Relaxed structures from a DFT study of interstitial O near the interface of Hf0.5Zr0.5O2/SiO2 on Si(001)

They can include metastable forms and reference structures, such as a clean host or a free molecule. Learned potentials proposed many of the starting structures, and made any amorphous part.

A periodic cell (H4Hf17O131Si122Zr16), relaxed in r2SCAN:
290
Lattice="10.8885 0 0 0 10.8885 0 1.0861 -0.355 38.0228" pbc="T T T"
O 2.852 2.737 0.142
O 8.316 8.119 0.195
Si 4.034 3.86 0.289
Si 9.464 9.271 0.26
Si 1.596 1.733 0.42
Si 2.01 7.051 0.382
Si 4.105 9.392 0.409
Si 7.21 6.968 0.5
Si 7.518 1.801 0.563
Si 9.188 3.585 0.595
Si 0.246 8.154 1.54
Si 2.833 0.057 1.611
Si 5.68 2.787 1.646
Si 8.491 0.027 1.712
Si 3.036 5.47 1.725
Si 5.636 8.201 1.733
Si 0.105 2.773 1.849
Si 8.32 5.389 1.799
Si 4.275 1.388 2.971
Si 9.789 6.805 2.997
Si 1.531 9.541 2.995
Si 7.034 9.583 3.038
Si 1.561 4.169 3.068
Si 4.347 6.817 3.127
Si 9.786 1.307 3.192
Si 6.929 4.112 3.154
Si 5.632 0.039 4.378
Si 8.35 2.718 4.438
Si 2.93 2.751 4.371
Si 0.217 5.503 4.439
Si 2.914 8.203 4.383
Si 8.404 8.18 4.363
Si 0.26 -0.038 4.49
Si 5.65 5.48 4.53
Si 1.607 1.39 5.785
Si 6.979 1.379 5.779
Si 4.249 4.099 5.796
Si 9.732 4.109 5.772
Si 1.568 6.863 5.78
Si 7.058 6.854 5.801
Si 9.732 9.515 5.79
Si 4.284 9.56 5.76
Si 8.36 0.016 7.11
Si 0.213 2.748 7.128
Si 5.634 2.75 7.133
Si 2.909 5.49 7.131
Si 5.661 8.21 7.133
Si 2.951 0.038 7.156
Si 8.392 5.47 7.16
Si 11.091 8.179 7.159
Si 4.309 1.405 8.522
Si 9.713 1.383 8.472
Si 1.557 4.138 8.489
Si 6.994 4.106 8.493
Si 4.29 6.832 8.487
Si 9.74 6.831 8.535
Si 1.564 9.553 8.495
Si 7.023 9.57 8.501
Si 11.052 0.006 9.828
Si 8.343 2.732 9.846
Si 2.947 2.809 9.838
Si 5.69 0.053 9.865
Si 5.642 5.471 9.857
Si 11.093 5.468 9.884
Si 2.945 8.206 9.85
Si 8.364 8.204 9.876
Si 1.55 1.41 11.079
Si 9.675 4.11 11.194
Si 6.979 6.845 11.216
Si 1.579 6.851 11.214
Si 4.342 9.569 11.19
Si 7.022 1.39 11.284
Si 4.308 4.134 11.271
Si 9.7 9.567 11.266
Si 2.958 0.116 12.404
Si 11.048 2.686 12.442
Si 2.957 5.548 12.604
Si 8.327 5.489 12.568
Si 5.67 8.217 12.618
Si 11.104 8.205 12.577
Si 8.325 -0.003 12.695
Si 5.671 2.762 12.656
Si 1.517 4.08 13.714
Si 1.656 9.642 13.752
Si 4.272 1.347 13.93
Si 9.768 1.361 13.945
Si 9.717 6.847 13.921
Si 6.999 4.16 14.03
Si 4.245 6.962 14.038
Si 6.987 9.518 14.142
Si 2.62 2.558 15.063
Si 10.918 5.22 15.071
Si 0.551 0.225 15.172
Si 8.701 3.006 15.203
Si 3.272 8.811 15.224
Si 5.087 10.437 15.241
Si 5.838 5.816 15.306
Si 8.228 7.891 15.44
O 1.563 1.433 15.605
O 9.824 4.122 15.684
O 7.056 6.804 15.773
H 0.813 5.862 16.15
O 3.051 3.369 16.404
O 8.12 2.245 16.53
H 5.369 -0.021 16.64
O 11.21 10.304 16.582
O 5.065 5.475 16.699
O 2.49 8.689 16.693
O 8.918 8.191 16.906
Si 1.298 9.417 17.548
Si 2.551 3.449 17.942
O 6.426 3.642 17.897
Si 7.808 2.807 18.02
O 1.024 4.05 18.017
O 9.987 6.014 17.987
Si 5.257 4.738 18.115
Si 9.765 7.613 18.175
O 11.223 8.314 18.234
O 9.181 3.568 18.464
O 2.63 1.979 18.585
O 3.771 4.297 18.627
Si 10.464 4.577 18.597
O 2.004 10.313 18.697
O 7.416 1.628 19.026
O 5.868 5.693 19.271
Si 2.052 0.818 19.533
O 8.954 7.93 19.572
O 11.415 1.272 19.869
O 6.559 10.203 19.974
O 10.712 4.792 20.169
Si 7.492 0.628 20.279
O 9.08 0.259 20.411
Si 6.334 5.324 20.781
O 2.923 0.671 20.886
Si 10.332 1.065 21.028
O 7.771 4.62 20.987
Si 9.106 8.135 21.179
Hf 5.935 8.94 21.328
O 5.26 4.272 21.436
O 6.324 6.798 21.484
O 10.322 9.005 21.628
O 7.086 1.256 21.703
O 3.231 5.849 21.698
O 9.943 2.454 21.813
Zr 9.647 4.56 21.752
O 9.13 6.688 21.936
O 4.129 8.33 21.966
O 7.793 8.758 22.036
O 1.563 7.845 22.138
O 2.884 3.208 22.249
Si 3.884 4.464 22.227
O 11.008 0.356 22.333
Si 2.996 7.269 22.417
O 5.288 10.434 22.619
O 11.328 5.569 22.75
Hf 3.247 1.091 22.793
Zr 0.668 9.318 23.152
Zr 7.565 6.763 23.347
O 11.125 4.258 23.4
O 2.579 10.067 23.378
Hf 6.576 0.929 23.602
O 4.931 2.033 23.694
O 1.672 1.797 23.79
O 6.453 5.125 23.808
Hf 10.477 1.66 23.914
O 3.862 4.704 23.882
O 8.831 4.997 23.912
O 8.425 2.095 24.032
O 3.306 7.268 24.088
O 5.853 7.696 24.11
Zr 4.422 9.282 24.196
Hf 2.031 3.756 24.349
O 11.466 7.877 24.71
O 10.607 -0.138 24.781
Zr 10.426 6.042 24.776
O 8.741 7.495 24.844
O 6.33 10.17 24.885
Zr 7.524 3.704 25.012
Hf 5.045 6.002 25.025
O 3.826 0.336 25.238
O 11.084 2.986 25.406
O 1.415 5.484 25.42
O 6.632 1.683 25.652
O 5.623 4.088 25.897
O 2.789 2.986 26.026
Hf 2.135 7.333 26.021
Zr 4.674 2.219 26.082
O 3.719 8.723 26.106
O 6.721 6.27 26.362
O 3.745 6.017 26.564
O 8.677 9.702 26.605
O 9.816 6.004 26.676
Hf 10.558 10.459 26.811
Zr 6.861 10.598 26.799
O 8.02 3.738 26.941
Hf 8.32 7.563 26.86
O 1.259 9.099 26.939
O 1.515 0.753 26.97
Zr 3.065 10.42 27.008
O 9.981 1.456 27.199
Hf 0.95 2.671 27.283
O 4.855 0.637 27.509
O 6.536 8.755 27.653
Zr 6.484 4.845 27.889
O 5.038 3.232 28.146
O 1.825 6.848 28.084
O 9.918 7.882 28.193
O 7.388 1.036 28.279
O 10.42 3.915 28.296
O 2.319 3.732 28.422
Hf 8.88 2.512 28.465
Zr 3.26 5.522 28.555
O 8.002 6.099 28.599
Hf 9.941 5.84 28.862
O 5.189 6.282 28.908
O 10.621 10.321 28.938
O 2.797 9.616 28.982
Zr 11.68 8.505 29.074
Zr 5.699 1.688 29.327
O 0.947 1.847 29.452
O 7.266 3.423 29.484
Hf 5.782 8.233 29.472
O 5.464 10.384 29.836
O 3.756 1.422 29.963
O 11.1 6.891 30.23
Hf 2.403 2.904 30.314
O 9.276 1.886 30.361
O 2.997 5.028 30.474
O 7.373 8.097 30.484
Hf 3.62 10.289 30.622
Zr 10.887 0.473 30.674
O 9.533 4.672 30.82
O 4.409 8.373 30.971
O 0.895 9.34 30.997
O 5.821 2.507 31.341
Zr 7.91 3.236 31.494
O 1.992 0.83 31.699
O 1.047 3.674 31.697
Si 10.574 4.483 32.032
Si 7.712 8.367 32.041
O 3.469 3.297 32.215
O 7.083 4.945 32.169
Hf 11.169 7.83 32.242
O 9.177 7.819 32.308
O 9.879 0.102 32.393
O 2.396 7.177 32.356
O 7.475 9.927 32.37
Si 4.834 2.562 32.635
Zr 2.51 5.142 32.57
O 7.777 1.677 32.709
O 11.221 5.78 32.734
O 3.236 9.801 32.779
O 6.503 7.585 32.893
Si 8.395 0.223 33.014
O 4.303 1.069 33.022
Si 2.781 0.443 33.091
O 9.766 3.561 33.138
O 4.739 5.916 33.068
Hf 4.071 7.912 33.05
Si 6.384 5.926 33.211
O 5.451 3.305 33.949
O 11.207 8.702 34.023
O 1.951 0.742 34.409
O 2.437 5.189 34.531
O 8.223 0.041 34.634
O 7.199 5.806 34.616
Si 9.989 3.412 34.799
O 3.417 7.607 34.909
O 11.514 2.852 35.137
O 8.79 2.484 35.321
O 9.269 7.446 35.333
O 3.488 2.532 35.419
O 9.65 4.886 35.36
Si 1.963 1.932 35.525
Si 5.113 2.795 35.477
Si 2.446 6.452 35.546
Si 10.76 8.13 35.455
Si 7.805 1.228 35.649
O 6.195 1.567 35.635
Si 8.504 6.036 35.569
O 11.827 6.976 35.837
O 5.438 3.818 36.706
O 10.808 9.228 36.683
O 1.867 1.259 36.996
O 2.88 5.887 37.007
O 8.172 0.777 37.146
O 7.89 5.975 37.071
H 5.835 9.608 37.219
H 10.76 3.652 37.288
O 4.106 7.902 37.958

A periodic cell (H4Hf17O131Si122Zr16), relaxed in r2SCAN:
290
Lattice="10.8885 0 0 0 10.8885 0 1.0861 -0.355 38.0228" pbc="T T T"
O 2.855 2.739 0.143
O 8.321 8.121 0.202
Si 4.033 3.866 0.29
Si 9.461 9.281 0.268
Si 1.594 1.741 0.418
Si 2.008 7.06 0.389
Si 4.11 9.396 0.415
Si 7.206 6.979 0.504
Si 7.513 1.808 0.574
Si 9.187 3.587 0.603
Si 0.245 8.161 1.544
Si 2.832 0.061 1.61
Si 8.487 0.031 1.719
Si 5.677 2.793 1.653
Si 3.033 5.472 1.727
Si 5.638 8.205 1.744
Si 8.317 5.392 1.799
Si 0.105 2.774 1.853
Si 4.276 1.386 2.973
Si 9.791 6.803 2.997
Si 1.537 9.541 2.996
Si 7.038 9.582 3.048
Si 1.565 4.165 3.072
Si 4.35 6.813 3.13
Si 9.79 1.304 3.194
Si 6.933 4.112 3.158
Si 5.633 0.035 4.382
Si 2.933 2.745 4.374
Si 8.354 2.714 4.439
Si 0.22 5.498 4.44
Si 2.917 8.197 4.383
Si 8.409 8.174 4.367
Si 5.652 5.475 4.533
Si 0.264 10.845 4.491
Si 1.612 1.379 5.787
Si 6.986 1.37 5.779
Si 4.257 4.088 5.797
Si 9.738 4.098 5.772
Si 7.064 6.843 5.803
Si 1.575 6.853 5.78
Si 4.29 9.549 5.761
Si 9.742 9.505 5.791
Si 8.368 0.004 7.108
Si 0.218 2.734 7.128
Si 5.641 2.736 7.135
Si 2.917 5.478 7.129
Si 5.666 8.196 7.133
Si 2.955 0.022 7.157
Si 8.398 5.455 7.16
Si 0.211 8.166 7.159
Si 4.319 1.383 8.518
Si 9.721 1.366 8.473
Si 1.568 4.121 8.484
Si 7.004 4.087 8.495
Si 4.301 6.813 8.489
Si 9.75 6.813 8.532
Si 1.575 9.533 8.498
Si 7.035 9.552 8.496
Si 11.06 -0.017 9.827
Si 2.958 2.789 9.829
Si 5.702 0.028 9.859
Si 8.351 2.711 9.85
Si 5.654 5.449 9.86
Si 11.103 5.446 9.877
Si 2.955 8.181 9.854
Si 8.373 8.183 9.871
Si 1.565 1.388 11.067
Si 9.69 4.09 11.191
Si 1.587 6.819 11.213
Si 6.999 6.82 11.217
Si 4.364 9.538 11.187
Si 7.03 1.359 11.283
Si 4.322 4.103 11.267
Si 9.707 9.541 11.264
Si 2.98 0.093 12.383
Si 11.062 2.66 12.431
Si 2.966 5.507 12.597
Si 8.351 5.47 12.573
Si 5.69 8.184 12.624
Si 11.111 8.175 12.571
Si 8.329 -0.037 12.697
Si 5.68 2.726 12.656
Si 1.535 4.035 13.715
Si 1.679 9.613 13.714
Si 4.281 1.306 13.931
Si 9.781 1.332 13.926
Si 9.741 6.823 13.941
Si 7.023 4.121 14.016
Si 4.261 6.91 14.025
Si 7.003 9.482 14.161
Si 0.558 0.178 15.134
Si 2.623 2.503 15.07
Si 10.949 5.186 15.074
Si 8.73 2.979 15.195
Si 3.274 8.753 15.187
Si 5.085 10.388 15.241
Si 5.855 5.759 15.293
Si 8.24 7.847 15.472
O 1.566 1.375 15.618
O 9.853 4.09 15.682
O 7.057 6.762 15.759
H 0.854 5.809 16.157
O 3.071 3.323 16.399
O 8.161 2.23 16.531
O 11.166 10.194 16.498
H 5.35 -0.071 16.645
O 2.454 8.582 16.628
O 5.115 5.384 16.695
O 8.885 8.09 16.973
Si 1.264 9.323 17.47
Si 7.896 2.753 18.041
Si 2.626 3.371 17.956
O 6.544 3.64 17.981
O 10.033 5.91 17.979
O 1.108 3.985 18.079
Si 5.323 4.691 18.129
Si 9.779 7.499 18.203
O 11.217 8.236 18.212
O 2.717 1.881 18.544
O 9.296 3.455 18.514
O 3.855 4.204 18.633
Si 10.546 4.507 18.631
O 1.972 10.253 18.574
O 7.492 1.532 18.99
O 5.872 5.697 19.281
Si 2.092 0.714 19.454
O 9.026 7.733 19.652
O 0.606 1.257 19.851
O 6.703 10.101 19.967
O 10.77 4.796 20.206
Si 7.582 0.558 20.263
O 9.176 0.239 20.435
O 2.948 0.404 20.778
Si 6.407 5.269 20.752
O 7.881 4.608 20.853
Si 10.44 1.031 21.03
Si 9.23 8.01 21.247
Hf 6.043 8.813 21.29
O 5.474 4.174 21.476
O 6.46 6.704 21.512
O 10.423 8.96 21.585
O 7.151 1.225 21.662
O 3.239 2.947 21.688
Zr 9.643 4.473 21.717
O 3.511 5.753 21.665
O 10.054 2.43 21.831
O 4.225 8.228 22
Si 4 4.267 22.131
O 9.348 6.604 22.114
O 1.669 7.729 22.116
O 7.9 8.625 22.061
O 11.138 0.326 22.324
Si 3.094 7.122 22.408
Hf 3.182 1.145 22.595
O 5.534 10.237 22.591
O 1.537 5.037 22.74
Zr 0.8 9.247 23.097
O 11.112 4.713 23.313
O 2.664 10.028 23.283
Zr 7.575 6.685 23.402
Hf 6.671 0.832 23.55
O 4.947 1.833 23.57
O 1.696 2.057 23.591
O 3.895 4.373 23.822
O 6.496 5.013 23.849
Hf 10.541 1.622 23.927
O 8.503 2.009 24.024
O 8.878 4.917 23.99
O 3.355 7.111 24.09
O 5.877 7.588 24.128
Zr 4.457 9.217 24.133
Hf 1.872 3.935 24.454
O 11.521 7.878 24.686
O 10.716 -0.153 24.785
Zr 10.351 6.15 24.86
O 8.713 7.538 24.876
O 6.246 10.162 24.939
Hf 5.027 5.866 25.003
Zr 7.551 3.619 25.078
O 3.695 0.324 25.181
O 11.058 3.002 25.387
O 6.632 1.682 25.55
O 1.292 5.534 25.618
Zr 4.552 2.166 25.697
O 5.609 4.007 25.973
O 2.761 3.018 26.07
Hf 2.178 7.35 26.078
O 3.727 8.756 26.07
O 6.686 6.287 26.363
O 3.745 5.981 26.54
O 8.641 9.783 26.591
O 9.709 6.017 26.698
Zr 6.834 -0.212 26.817
Hf 10.553 10.471 26.826
Hf 8.255 7.629 26.897
O 1.272 9.123 26.935
O 1.486 0.777 26.984
O 8.002 3.763 26.988
Zr 3.057 10.472 26.988
O 9.947 1.472 27.195
Hf 0.933 2.695 27.317
O 4.764 0.904 27.402
O 6.529 8.823 27.645
Zr 6.481 4.939 27.942
O 1.934 6.917 28.123
O 9.938 7.924 28.139
O 7.289 1.158 28.262
O 10.379 3.952 28.302
Hf 8.871 2.531 28.49
O 4.891 3.698 28.53
O 2.219 3.794 28.455
Zr 3.358 5.491 28.588
O 7.978 6.206 28.64
Hf 9.912 5.876 28.876
O 5.195 6.441 28.911
O 10.619 10.341 28.937
O 2.776 9.694 28.984
Zr 11.706 8.523 29.069
Zr 5.596 1.907 29.264
O 0.907 1.88 29.453
O 7.279 3.486 29.494
Hf 5.767 8.351 29.483
O 5.406 10.475 29.729
O 3.72 1.506 29.963
O 11.07 6.929 30.218
Hf 2.353 2.968 30.322
O 9.249 1.898 30.38
O 2.933 5.102 30.491
O 7.372 8.206 30.479
Hf 3.61 10.368 30.614
Zr 10.872 0.489 30.679
O 9.518 4.705 30.833
O 4.422 8.481 31.004
O 0.886 9.369 30.995
O 5.818 2.527 31.339
Zr 7.893 3.261 31.509
O 1.962 0.875 31.695
O 1.024 3.705 31.735
Si 7.697 8.42 32.045
Si 10.554 4.525 32.052
O 3.469 3.358 32.197
O 7.057 4.972 32.172
Hf 11.151 7.875 32.247
O 9.16 7.864 32.309
O 9.862 0.117 32.396
O 2.383 7.227 32.36
O 7.445 9.971 32.405
Si 4.818 2.6 32.623
Zr 2.498 5.191 32.579
O 7.773 1.717 32.743
O 11.204 5.828 32.737
O 3.195 9.845 32.792
O 6.492 7.619 32.88
Si 8.385 0.258 33.031
O 4.269 1.111 33
Si 2.747 0.485 33.088
O 4.719 5.965 33.072
Hf 4.048 7.968 33.06
O 9.742 3.608 33.158
Si 6.366 5.966 33.208
O 5.435 3.33 33.946
O 11.191 8.735 34.031
O 1.92 0.792 34.406
O 2.419 5.227 34.541
O 7.183 5.847 34.614
O 8.235 0.072 34.653
Si 9.972 3.451 34.818
O 3.399 7.647 34.922
O 11.499 2.896 35.154
O 8.779 2.521 35.348
O 9.251 7.482 35.34
O 3.476 2.561 35.421
O 9.634 4.925 35.378
Si 1.948 1.97 35.531
Si 5.103 2.818 35.474
Si 10.745 8.161 35.463
O 6.186 1.59 35.631
Si 8.484 6.073 35.573
Si 2.431 6.488 35.555
Si 7.798 1.257 35.66
O 11.812 7.008 35.849
O 5.433 3.834 36.708
O 10.795 9.255 36.694
O 1.859 1.284 36.997
O 2.867 5.908 37.01
O 7.866 6.006 37.073
O 8.154 0.796 37.157
H 5.844 9.608 37.225
H 10.76 3.654 37.297
O 4.113 7.904 37.968

A periodic cell (H4Hf17O131Si122Zr16, charge -1, net moment 1 μB), relaxed in r2SCAN:
290
Lattice="10.8885 0 0 0 10.8885 0 1.0861 -0.355 38.0228" pbc="T T T"
O 2.884 2.743 0.207
O 8.35 8.126 0.249
Si 9.49 9.284 0.234
Si 4.059 3.875 0.276
Si 2.035 7.055 0.348
Si 1.615 1.744 0.419
Si 4.146 9.397 0.391
Si 7.542 1.812 0.541
Si 7.228 6.979 0.489
Si 9.225 3.592 0.584
Si 0.282 8.165 1.524
Si 2.87 0.06 1.598
Si 5.716 2.802 1.645
Si 8.524 0.04 1.701
Si 3.062 5.482 1.718
Si 5.669 8.213 1.739
Si 8.35 5.39 1.786
Si 0.13 2.781 1.861
Si 4.318 1.387 2.95
Si 9.831 6.804 2.967
Si 1.574 9.539 2.977
Si 7.08 9.588 3.025
Si 6.971 4.114 3.148
Si 1.603 4.17 3.057
Si 4.381 6.819 3.115
Si 9.819 1.304 3.186
Si 8.452 8.174 4.345
Si 5.676 0.041 4.365
Si 2.976 2.745 4.357
Si 8.39 2.717 4.436
Si 0.255 5.503 4.424
Si 2.954 8.202 4.377
Si 5.689 5.48 4.521
Si 0.304 10.844 4.477
Si 4.337 9.554 5.74
Si 1.657 1.379 5.764
Si 7.026 1.367 5.766
Si 4.3 4.085 5.779
Si 9.783 4.101 5.755
Si 7.111 6.846 5.779
Si 1.613 6.851 5.762
Si 9.785 9.498 5.769
Si 3.006 0.028 7.141
Si 8.412 -0.006 7.091
Si 0.268 2.736 7.11
Si 5.686 2.736 7.124
Si 2.956 5.473 7.113
Si 8.444 5.459 7.145
Si 0.255 8.165 7.148
Si 5.717 8.2 7.114
Si 9.774 1.356 8.436
Si 4.368 1.385 8.507
Si 1.615 4.116 8.473
Si 7.054 4.087 8.472
Si 4.351 6.81 8.451
Si 9.8 6.809 8.517
Si 1.628 9.534 8.47
Si 7.082 9.548 8.485
Si 11.118 -0.012 9.802
Si 8.409 2.699 9.815
Si 3.01 2.79 9.828
Si 5.696 5.449 9.832
Si 3.015 8.18 9.821
Si 5.75 0.029 9.856
Si 11.154 5.442 9.872
Si 8.424 8.175 9.862
Si 1.622 1.38 11.056
Si 9.744 4.058 11.162
Si 1.664 6.82 11.182
Si 7.039 6.805 11.189
Si 4.412 9.525 11.168
Si 9.776 9.541 11.228
Si 7.092 1.37 11.259
Si 4.375 4.114 11.257
Si 3.023 0.073 12.385
Si 11.135 2.661 12.438
Si 8.369 5.409 12.53
Si 11.187 8.171 12.532
Si 5.744 2.742 12.641
Si 3.032 5.527 12.605
Si 5.743 8.176 12.609
Si 8.408 -0.028 12.656
Si 1.603 4.054 13.715
Si 1.733 9.594 13.731
Si 9.799 6.761 13.792
Si 4.354 1.307 13.884
Si 9.856 1.317 13.909
Si 7.056 4.116 14.049
Si 4.327 6.929 14.048
Si 7.091 9.483 14.085
Si 2.723 2.522 15.056
Si 10.985 5.198 15.059
Si 0.631 0.179 15.168
Si 8.782 2.939 15.199
Si 3.386 8.817 15.21
Si 5.213 10.424 15.197
Si 8.37 7.825 15.315
Si 5.918 5.796 15.369
O 1.644 1.399 15.537
O 9.887 4.088 15.609
O 7.163 6.795 15.686
H 0.855 5.917 16.097
O 3.207 3.286 16.386
O 8.252 2.122 16.496
H 5.497 -0.024 16.591
O 9.226 8.075 16.647
O 11.31 10.264 16.56
O 2.666 8.772 16.685
O 5.204 5.553 16.8
O 6.47 3.531 17.645
Si 1.41 9.396 17.558
O 1.102 4.027 17.804
Si 2.619 3.413 17.92
O 10.104 5.938 17.94
Si 7.86 2.734 17.973
Si 5.385 4.632 18.14
Si 9.916 7.56 18.068
O 0.543 8.166 18.098
O 9.188 3.571 18.383
O 2.638 1.954 18.576
O 3.864 4.246 18.59
Si 10.568 4.488 18.585
O 2.018 10.32 18.715
O 7.384 1.61 18.995
O 9.008 8.322 19.177
O 6.132 5.367 19.36
Si 2.043 0.826 19.58
O 11.411 1.286 19.891
O 6.627 10.157 20.018
O 10.983 4.326 20.102
Si 7.465 0.644 20.31
O 9.063 0.422 20.491
O 9.806 6.488 20.508
Si 9.329 7.992 20.79
O 2.915 0.66 20.909
Si 6.358 5.206 20.971
Si 10.352 1.171 21.104
Hf 6.008 8.78 21.301
O 10.363 9.021 21.416
O 5.285 4.102 21.516
O 7.842 4.872 21.514
O 6.064 6.666 21.572
O 6.953 1.328 21.667
Zr 9.952 4.87 21.735
O 3.295 5.771 21.715
O 7.931 8.252 21.694
O 4.101 8.324 21.912
O 10.039 2.541 21.957
O 1.543 7.684 22.128
O 2.833 3.173 22.237
Si 3.891 4.37 22.279
O 10.999 0.346 22.356
Si 3.019 7.21 22.394
O 5.584 10.185 22.628
Hf 3.05 1.072 22.867
O 9.653 6.687 22.883
Zr 11.484 9.195 23.048
O 11.399 4.828 23.18
Zr 7.657 6.608 23.281
O 2.517 9.987 23.287
Hf 6.552 0.886 23.581
O 4.844 1.928 23.629
O 1.556 1.874 23.829
Hf 10.378 1.658 23.934
O 3.855 4.607 23.935
O 6.477 5.046 23.944
O 8.343 1.917 24.051
O 3.315 7.219 24.068
O 5.863 7.641 24.079
Zr 4.423 9.192 24.132
O 8.899 4.713 24.156
Hf 1.851 3.881 24.28
O 11.457 7.906 24.717
O 10.544 -0.165 24.777
Zr 10.355 6.069 24.763
O 8.52 7.442 24.953
O 6.149 10.196 24.978
O 3.619 0.375 25.112
Zr 7.504 3.623 25.097
Hf 5.052 5.989 25.057
O 10.97 3.112 25.342
O 1.351 5.52 25.534
O 6.533 1.69 25.625
Zr 4.51 2.246 25.796
O 2.676 3.047 26.03
O 5.547 4.057 26.043
Hf 2.093 7.359 26.035
O 3.662 8.788 26.057
O 6.584 6.334 26.492
O 3.719 6.073 26.575
O 8.581 9.769 26.621
O 9.731 6.071 26.731
Zr 6.791 -0.216 26.82
Hf 10.487 10.487 26.781
Hf 8.222 7.601 26.898
O 1.206 9.157 26.936
Zr 2.979 10.5 26.933
O 1.406 0.818 26.956
O 7.931 3.767 27.044
O 9.876 1.502 27.147
Hf 0.867 2.755 27.209
O 4.654 0.904 27.429
O 6.437 8.849 27.675
Zr 6.424 4.934 27.989
O 1.816 6.91 28.104
O 9.882 7.965 28.201
O 7.229 1.145 28.295
O 10.335 3.938 28.311
O 2.158 3.819 28.424
Hf 8.821 2.533 28.474
Zr 3.278 5.529 28.535
O 4.825 3.664 28.574
O 7.96 6.158 28.693
Hf 9.901 5.892 28.823
O 2.746 9.698 28.94
O 10.573 10.38 28.947
O 5.12 6.439 28.978
Zr 11.651 8.549 29.04
Zr 5.547 1.875 29.291
O 0.873 1.896 29.487
O 7.225 3.457 29.535
Hf 5.705 8.355 29.481
O 5.332 10.485 29.783
O 3.662 1.502 30.009
O 11.036 6.949 30.243
Hf 2.325 2.997 30.278
O 9.199 1.888 30.395
O 2.855 5.139 30.48
O 7.321 8.23 30.482
Hf 3.508 10.361 30.599
Zr 10.837 0.513 30.66
O 9.492 4.667 30.873
O 4.352 8.483 31.022
O 0.914 9.384 30.985
O 5.807 2.477 31.38
Zr 7.876 3.247 31.495
O 1.933 0.863 31.743
O 1.02 3.699 31.756
Si 7.67 8.444 32.034
Si 10.544 4.513 32.066
O 3.471 3.39 32.177
O 7.045 4.965 32.197
Hf 11.128 7.871 32.182
O 9.134 7.899 32.32
O 9.853 0.11 32.417
O 2.352 7.24 32.386
O 7.415 9.992 32.422
Zr 2.475 5.202 32.533
Si 4.791 2.608 32.63
O 11.181 5.829 32.745
O 7.781 1.74 32.813
O 6.479 7.632 32.889
O 3.198 9.857 32.85
Si 8.379 0.266 33.034
Hf 4.031 7.981 33.036
Si 2.726 0.489 33.116
O 4.225 1.159 33.106
O 4.707 5.976 33.083
O 9.768 3.596 33.208
Si 6.351 5.98 33.199
O 5.413 3.351 33.959
O 11.201 8.713 34.019
O 1.903 0.792 34.452
O 2.401 5.212 34.536
O 7.172 5.865 34.625
O 8.235 0.062 34.671
Si 9.978 3.454 34.838
O 3.399 7.649 34.944
O 11.499 2.907 35.228
O 8.801 2.52 35.417
O 9.624 4.92 35.426
O 9.256 7.483 35.375
Si 10.762 8.145 35.433
Si 1.946 1.978 35.547
O 3.474 2.57 35.497
Si 5.1 2.824 35.464
Si 2.431 6.478 35.521
Si 7.8 1.259 35.648
Si 8.478 6.076 35.559
O 6.19 1.607 35.661
O 11.82 7.007 35.893
O 5.441 3.842 36.715
O 10.803 9.255 36.68
O 1.865 1.287 37.032
O 2.88 5.894 36.999
O 7.862 6.02 37.08
O 8.138 0.781 37.165
H 5.883 9.608 37.206
H 10.837 3.692 37.31
O 4.152 7.898 37.973
